At the PET-MAD-S 1.6 (machine-learned potential) level, C at the As position (CAs) (site 2 of 5) in InGa4As5 (Cm) (1 in 15) shows a substitutional energy of 2.2 eV.
According to vdW-DF-cx, the SrSi2(110) surface (I41/amd) (4.6 Å film) (remark: doubtful: it includes the strain energy of another functional's geometry) has a surface energy γ of 0.9 J/m^2.